Simulation summary

Task: estimate the RPBE result for Co on a lattice site (Co(Ir)) in iridium (remark: the same calculation in PBEsol missed its lab check).
Answer: isotropic principal value of the elastic dipole (positive if it expands the crystal) -5.7 eV

Q: What does PBE0-D3(BJ)//ωB97X-D3(BJ) give for the gas-phase dissociative electron attachment e⁻ + InMe(hfac) → In(hfac) + CH3⁻ (hfac: hexafluoroacetylacetonato) (remark: not checked against measurements)?
A: The thermochemical threshold energy at 0 K is 0.75 eV.

Q: What does PBEsol + Landauer transport give for NiAl (CsCl structure) Σ3 (111)[1-10] STGB containing S substituted for Ni (3.52 solute atoms per nm²) (remark: the same calculation in r2SCAN missed its lab check on pure metals' clean boundaries; the solute changed the boundary's structure; may not be converged)?
A: The specific resistance added to the clean boundary's is 0.607 fΩ m², the specific resistance is 1.29 fΩ m², the mean electron reflection probability is 58.2 % and the Landauer conductance per area is 0.4528 ×10¹⁵ S/m².

Task: estimate the r2SCAN+rVV10 result for magnesium and titanium co-doped AlN, rocksalt phase, at 4.17% and 4.17% of the cation sites, respectively (stress-free, one quasi-random Al44Mg2Ti2N48 cell).
Answer: volume per cation site 16.68 Å³

Q: What does r2SCAN+rVV10 give for the reaction Mg(C5H5)2(g) → MgC5H5* + C5H5* (dissociative adsorption; MgC5H5 goes to the P atom and C5H5 to the In atom) at two bonded surface atoms (bare In and bare P) on clean InP(110) (1.47 nm² cell)?
A: The length of the new Mg-P bond in the product is 2.68 Å and the length of the new C-In bond in the product is 2.50 Å.

Task: estimate the HSE06 on r2SCAN geometries result for an O atom (bonded to 1 In and 2 Zn; to 2 In and 2 Zn without the defect; 3.07 Å from the defect) at an O vacancy (charge +2; the missing O was bonded to 2 In and 2 Zn; nearest metals Zn at 2.5 Å, Zn at 2.5 Å, In at 2.5 Å, In at 3.0 Å and Zn at 3.1 Å) in amorphous oxide with a metal composition of In:Ga:Zn = 2:1:3 (remark: such values missed their lab check; a learned potential made the glass).
Answer: quadrupole coupling C_Q of ¹⁷O 4.04 MHz

Task: estimate the r2SCAN result for Na replacing Hf (Na(Hf)) in monoclinic hafnium(IV) oxide (net spin 1 μB at charge 0 and 0 μB at charge -1, in a metastable form at charge 0) (remark: such values missed their lab check).
Answer: effective phonon energy (charge 0, along the 0/-1 configuration coordinate) 25 meV, relaxation energy (charge -1, from the geometry of charge 0) 1.21 eV, Huang Rhys factor (charge -1, from the geometry of charge 0) 33, effective phonon energy (charge -1, along the 0/-1 configuration coordinate) 31 meV and emission width at 0 K (electron capture at charge 0) 0.54 eV

Task: estimate the transition-state theory on rev-vdW-DF2//r2SCAN+rVV10 result for the reaction Hf(NMe2)4 → C8H23HfN4* + H* (by C-H scission; Hf(NMe2)4 = tetrakis(dimethylamido)hafnium) at a full inhibitor layer of acetylacetone (enol) (bound by Hacac → C5H7O2* + ½ H2; 2.7 per nm²), less one molecule per cell, on bare W(110) (1.48 nm² cell, gas at 10 Pa) (remark: not checked against measurements; with estimated vibrations).
Answer: Arrhenius activation energy of the reaction from the adsorbed state (250 °C) 0.20 eV, log10 of the rate constant of the reaction from the adsorbed state in s⁻¹ (250 °C) 6.6, log10 of the reverse rate constant in s⁻¹ (250 °C) 5.0 and log10 of the reaction probability per collision (250 °C) -6.6

Q: What does PBEsol (partly with r2SCAN force constants) + T-matrix and Boltzmann transport give for Cr replacing B (Cr(B)) in zincblende boron nitride (charge +1, 2 unpaired electrons, no free-carrier scattering, 1e20 defects/cm³) (remark: the same calculation in r2SCAN missed its lab check on dopants that give free carriers; leaves out scattering by the defect's spin or reorientation; from a small supercell, whose images affect the defect strongly)?
A: The lattice thermal conductivity at 300 K (with only the defect's mass change) is 400 W/(m K).

Q: What does RPBE//rev-vdW-DF2 give for the reaction H2O* + Cl* → HCl* + OH* on Si-terminated NbSi2(10-12)?
A: The activation barrier from the separately adsorbed reactants is 0.77 eV.

Q: What does HSE06 on r2SCAN geometries give for Si (Fd-3m) with N on 1.56% of the Si sites (7.7×10²⁰ cm⁻³) (periodic array of neutral dopants, at the undoped r2SCAN lattice, site symmetry 3m, no spin-orbit coupling) (remark: not checked against measurements; another form is close in energy, and other methods may prefer it)?
A: The magnetic moment per dopant is 1 μB, the magnetic moment on N is 0.05 μB and the magnetic moment on N's neighbors is 0.23 μB.

Q: What does scalar-relativistic Hartree-Fock give for an isolated neutral P–Pd atom pair (lowest electronic state found, spin-unrestricted) (remark: unlike r2SCAN's)?
A: The net number of unpaired spins (0.3 Å apart) is 1.

Task: estimate the DD-RSH-CAM result for Sn replacing As (Sn(As)) in indium monoarsenide.
Answer: distance from the Sn atom to its nearest neighbour, In (charge +1) 2.72 Å, displacement of the Sn atom from the lattice site (charge +1) 0.01 Å, distance from the Sn atom to its nearest neighbour, In (charge 0) 2.70 Å, displacement of the Sn atom from the lattice site (charge 0) 0.01 Å, distance from the Sn atom to its nearest neighbour, In (charge -1) 2.70 Å and displacement of the Sn atom from the lattice site (charge -1) 0.03 Å

Q: What does r2SCAN give for Ga-doped polar orthorhombic ZrO2 (Pca2₁) with Ga on 6.25% of cation sites and charge-compensating vacancies on 1.56% of O sites ((001) film at -1% biaxial strain, one quasi-random Zr30Ga2O63 cell) (remark: not checked against measurements)?
A: The calculated band gap (counting any defect levels) is 4.1 eV.

Task: estimate the ωB97X-D3(BJ) result for gaseous InMe2(SH) (name: dimethyl(sulfanyl)indium).
Answer: zero-point energy 2.197 eV

Task: estimate the HSE06 result for Sb on Si's site in alpha-quartz SiO2 (P3221) (net spin 1 μB at charge 0 and 0 μB at charge -1, in a metastable form at charge 0) (remark: such energies were too low in their lab check).
Answer: vertical emission energy if radiative (electron capture at charge 0) 2.13 eV, vertical photoionization energy (electron release from charge -1) 5.08 eV, vertical emission energy if radiative (hole capture at charge -1) 2.74 eV and vertical photoionization energy (hole release from charge 0) 5.69 eV

Task: estimate the PBEsol result for Mg/Zr co-substituted wurtzite AlN with cation-site fractions of 8.33% Mg and 8.33% Zr ((0001) film at -2% biaxial strain, one quasi-random Al40Mg4Zr4N48 cell, single domain) (remark: not checked against measurements).
Answer: piezoelectric constant e33 1.56 C/m², piezoelectric constant e31 -0.80 C/m², piezoelectric constant e15 -0.50 C/m² and piezoelectric constant e31,f of a clamped film -1.35 C/m²

Q: What does r2SCAN+rVV10 give for a surface Mg atom (bonded to 5 O, and to N of the adsorbate; 0.1 Å above the adsorbate-free surface's top heavy atom) beside intact adsorbed NH3 on clean (100)-oriented MgO surface (coverage 0.71 per nm²)?
A: The shortest bond length Mg-O is 2.12 Å, the longest bond length Mg-O is 2.20 Å and the bond length Mg-N (to the adsorbate) is 2.23 Å.

Q: What does HSE06 (partly with r2SCAN force constants) + T-matrix and Boltzmann transport give for Gd on Si's site in diamond cubic Si (Fd-3m) (charge +1, Gd relaxed off the site, no free-carrier scattering, 1e20 defects/cm³) (remark: the same calculation in r2SCAN missed its lab check on dopants that give free carriers; from a small supercell, whose images affect the defect strongly)?
A: The reduction of the lattice thermal conductivity at 300 K is 73 % and the added thermal resistivity at 300 K is 16 m K/kW.

Q: What does r2SCAN+rVV10 give for MoSe2 (5 ML, layer sequence AbA BcB AbA BcB AbA) (sites lettered from the bottom, anions in capitals) (remark: not checked against measurements)?
A: The conduction band minimum relative to the vacuum above (at 0.56 of the way from Γ to K) is -4.103 eV, the share of the conduction band minimum on layer 1 from the bottom is 9 %, the share of the conduction band minimum on layer 2 from the bottom is 22 %, the share of the conduction band minimum on layer 3 from the bottom is 38 %, the share of the conduction band minimum on layer 4 from the bottom is 22 % and the share of the conduction band minimum on layer 5 from the bottom is 9 %.

Task: estimate the r2SCAN ΔSCF on r2SCAN+rVV10 geometries result for a surface Ru atom (bonded to 6 Al and 4 Ru, and to 2 Cl of the adsorbate; 0.2 Å above the adsorbate-free surface's top heavy atom) beside reacted SiCl4 (split into Cl2Si (on Ru) and 2 × Cl (on Al and Ru)) on bare RuAl(110) (coverage 1.00 per nm²) (remark: its lab check passed, but had no case like this; its calibration, in a metal, may not carry over; other products may be lower).
Answer: core-level Ru 3d5/2 binding energy (from the Fermi level, calibrated to one measured line) 278.87 eV

Task: estimate the rev-vdW-DF2 result for the (0001) trigonal Al3Ni2 surface (P-3m1) (outer planes as cut: Ni/Al/Ni/Al at depths of 0.0/0.7/1.4/2.4 Å, axes: 4.0 × 4.0 × 4.9 Å) (remark: not checked against measurements).
Answer: work function 4.8 eV

Task: estimate the rev-vdW-DF2 result for cyclo[CCHCHCHCHCH]* + O* → cyclo[CCCHCHCHCH]* + OH* on Mo(321) (remark: not checked against measurements).
Answer: reaction energy (each species adsorbed separately) 0.19 eV

Q: What does rev-vdW-DF2 give for the reaction AlCl2F* → AlClF* + Cl* on Al-terminated Al3Ti(110)?
A: The Al-Cl distance in the transition state (breaking bond) is 3.06 Å, the magnitude of the transition state's imaginary frequency (rigid slab) is 77 cm-1, the net Bader charge on the adsorbate in the transition state is -1.45 e and the zero-point correction to the forward barrier is -0.01 eV.

Task: estimate the r2SCAN result for an O atom (bonded to 1 In, 1 Ga and 1 Zn; 3.01 Å from the defect) at an O vacancy holding two H (charge 0; as two H on metals; the missing O was bonded to 1 In, 1 Ga and 1 Zn; nearest metals Ga at 1.9 Å, Zn at 2.3 Å, In at 2.5 Å, Ga at 2.8 Å and Ga at 3.1 Å) in InGaZnO4 with an amorphous structure (remark: such values missed their lab check; a learned potential made the glass; includes a lasting rearrangement of the glass).
Answer: quadrupole coupling C_Q of ¹⁷O -3.46 MHz and field-gradient asymmetry η 0.73

Q: What does rev-vdW-DF2 give for CH3C(N)N/Cu(111)?
A: The net Bader charge on the adsorbate is -1.22 e, the work function change on adsorption (one adsorbate per 0.9 nm²) is -0.32 eV and the highest harmonic wavenumber of the adsorbate is 3051 cm-1.

Task: estimate the ωB97M(2)//PBE0-D3(BJ) result for the gas-phase reaction TiCl2(NMe2)2 → TiCl2(NMe2) + NMe2 (remark: not checked against measurements).
Answer: bond dissociation enthalpy at 298 K 323.9 kJ/mol

Q: What does r2SCAN+rVV10 give for H-covered Al(110) at a coverage of 17.8 H atoms/nm², starting from the clean surface (0.90 nm² cell) (remark: a rebuilt layer, which a real surface needn't reach)?
A: The mean Bader charge before the modification (surface Al bonded to 4 H of the added atoms) is -0.07 e, the mean length of the intact back bonds to Al before the modification (surface Al bonded to 4 H of the added atoms) is 2.791 Å and the mean length of the intact back bonds to Al after the modification (surface Al bonded to 4 H of the added atoms) is 2.852 Å.

Q: What does B3LYP-D4/C-PCM give for the fourth transition state in the aqueous cleavage of the Si-N bond of Si(NHSiH3)2F-NHSiH3 (a cluster model of silicon nitride) by HF with H3PO4 (3 further explicit waters, etchant at 1 mol/L, its parts already together, associative path; at this point: 2 H transfers)?
A: The Si-N distance (bond to the leaving group) is 1.953 Å and the magnitude of the imaginary frequency is 680 cm-1.

Q: What does PBE0-D3(BJ)/SMD//B3LYP-D4 give for the aqueous cleavage of the Si-As bond of Si(OH)3-AsH2 (a cluster model of arsenic-doped silicon) by water (3 further explicit waters, in pure water, associative path) (remark: this method missed its lab check)?
A: The Gibbs energy barrier at 25 °C (largest rise from the reactants or any minimum reached first) is 73.9 kJ/mol and the log10 of the Eyring rate per bond in s⁻¹ (25 °C, in pure water) is -0.1.

Q: What does r2SCAN+rVV10 give for an N atom (bonded to 2 C and Zr, and to Rh of the surface; one of 3 alike) of intact adsorbed Zr(NMe2)4 on clean (111) surface of rhodium (coverage 1.01 per nm²)?
A: The bond length N-C is 1.46 Å, the bond length N-Zr is 2.16 Å, the bond length N-Rh (to the surface) is 2.16 Å and the height above the adsorbate-free surface's top heavy atom is 2.3 Å.

Q: What does ωB97M-V/C-PCM//B3LYP-D4 give for the wet-etch step in which aqueous NH2O⁻ breaks the Ge-Si bond of the SiGe cluster model GeH2(SiH3)-SiH3 (3 further explicit waters, etchant at 1 mol/L, direct path with no adduct) (remark: this method missed its lab check; ωB97M-V's barriers for Ge and SiGe are far above those from measured etch rates)?
A: The Gibbs energy barrier at 25 °C (largest rise from the reactants or any minimum reached first) is 117.2 kJ/mol and the log10 of the Eyring rate per bond in s⁻¹ (25 °C, 1 mol/L of etchant) is -7.7.